First-principles data

Within DFT (r2SCAN), the dangling bond of a carbon antisite (top-layer silicon site, bonded to three carbon atoms) near the polar-face 4H-SiC–SiO2 interface of model 4 (0.9 Å into the 4H-SiC from interface 1, the Si face, (0001), of 4H-SiC against SiO2, total charge 0, reaction: C• + H2 → C-H + H) (remark: one path at one site in one model; the same calculation in HSE06 missed its lab check) is found to have an energy barrier from the initial state to the transition state of 0.56 eV, a reverse energy barrier of 0.10 eV and an energy difference between final and initial states, E_f − E_i of 0.46 eV.

a Si dangling bond (backed by two Ge and one O) near the interface of HfO2/SiO2 on Si0.75Ge0.25(001) strained to Si (0.4 Å into the Si0.75Ge0.25 from interface 4, the lower (001) face of Si0.75Ge0.25 against SiO2, total charge 0, reaction: Si-H + NH3 → Si-NH2 + H2) was studied in HISS (remark: one path at one site in one model; the molecule starts bonded to another atom; not checked against measurements), where its energy barrier from the initial state to the transition state equals 2.94 eV.

Within r2SCAN+rVV10, regular aluminum-oxygen bond near the interface of amorphous Al2O3 on amorphous InGaZn4O7 (1.3 Å into the amorphous Al2O3 from interface 2, total charge 0, reaction: Al-O + H2 → Al-H + H-O) (remark: one path at one site in one model; more than one step, with one saddle converged; not checked against measurements) is found to have an energy barrier from the initial state to the transition state of 2.51 eV and a reverse energy barrier of 0.48 eV.

a threefold-coordinated Si with two O and one Si neighbours and an unpaired dangling bond, near the SiO2/Si(110) interface (1.4 Å into the amorphous SiO2 from interface 1, total charge 0, reaction: Si-H → bare Si + H in a nearby bond) was studied in RPBE (remark: one path at one site in one model; the bonds that change differ from those named; a lower spin state wasn't relaxed; the same calculation in HSE06 missed its lab check), where its energy barrier from the initial state to the transition state equals 2.99 eV and its reverse energy barrier equals 0.70 eV.

Within r2SCAN+rVV10, an O vacancy near the interface of amorphous Al2O3 on β-Ga2O3(-201) (1.1 Å into the amorphous Al2O3 from interface 1, total charge 0, reaction: the O vacancy + H2 → 2 H on its cations) (remark: one path at one site in one model; not checked against measurements) is found to have an energy barrier from the initial state to the transition state of 0.39 eV, a reverse energy barrier of 2.59 eV and an energy difference between final and initial states, E_f − E_i of -2.20 eV.

regular network O atom close to the interface of amorphous HfO2 on amorphous InGa3Zn2O8 (5.8 Å into the amorphous HfO2 from interface 1, total charge +1, reaction: O-H → H on another O, sought towards the channel's middle) was studied in DFT (r2SCAN) (remark: one path at one site in one model; the reactants have a lower arrangement; not checked against measurements), where its energy barrier from the initial state to the transition state equals 0.44 eV and its energy difference between final and initial states, E_f − E_i equals 0.08 eV.

Within HISS, a regular Al-O bond near the interface of Al2O3 on GaN(0001) (1.6 Å into the amorphous Al2O3 from interface 1, the Ga face, (0001), of GaN against Al2O3, total charge 0, reaction: among the atoms of Al-O + HF, a step that breaks O-Al, Al-O and O-Al and forms Ga-O, O-Al, O-Al, O-Al, Al-O and Al-F) (remark: one path at one site in one model; a more direct path may be much lower; not checked against measurements) is found to have an energy barrier from the initial state to the transition state of 1.05 eV and a reverse energy barrier of 1.32 eV.

a Si DB with three Si nearest neighbours near the interface of Si(001)/SiO2/HfO2 (0.6 Å into the Si from interface 4, the lower (001) face of Si against SiO2, total charge 0, reaction: Si• + H2 → Si-H + H) was studied in DFT (r2SCAN) (remark: one path at one site in one model; the released atom ends up bonded, not free; an end point may not be fully relaxed; more than one step, with one saddle converged; the same calculation in HSE06 missed its lab check), where its energy barrier from the initial state to the transition state equals 1.00 eV.

near-interface oxygen vacancy in a-SiO2/a-InGaZnO4 (5.9 Å into the amorphous SiO2 from interface 2, total charge 0, reaction: Si-Si + HF → Si-F + H-Si) was studied in hybrid DFT (HSE06) (remark: one path at one site in one model; the reactants have a lower arrangement; not checked against measurements), where its energy barrier from the initial state to the transition state equals 1.67 eV and its energy difference between final and initial states, E_f − E_i equals -0.33 eV.

an N dangling bond (backed by two Si) near the interface of Si2N2O on Si(001) (0.9 Å into the amorphous Si2N2O from interface 1, total charge 0, reaction: N• + H2 → N-H + H) was studied in HISS (remark: one path at one site in one model; the dangling bond's spin starts on another atom; the released atom ends up bonded, not free; an end point may not be fully relaxed; more than one step, with one saddle converged; not checked against measurements), where its energy barrier from the initial state to the transition state equals 1.07 eV.

Within LC-ωPBE, the •Ge≡O3 defect near the GeO2/Ge(111) interface (5.9 Å into the amorphous GeO2 from interface 2, total charge 0, reaction: Ge• + H2 → Ge-H + H) (remark: one path at one site in one model; not checked against measurements) is found to have an energy barrier from the initial state to the transition state of 1.01 eV, a reverse energy barrier of 0.19 eV and an energy difference between final and initial states, E_f − E_i of 0.83 eV.

an O vacancy near the interface of amorphous Al2O3 on ZnO(11-20) (0.5 Å into the amorphous Al2O3 from interface 1, total charge +1, reaction: H in the O vacancy → the vacancy + H on a nearby anion) was studied in hybrid DFT (HSE06) (remark: one path at one site in one model; not checked against measurements), where its energy barrier from the initial state to the transition state equals 2.65 eV, its reverse energy barrier equals 0.74 eV and its energy difference between final and initial states, E_f − E_i equals 1.91 eV.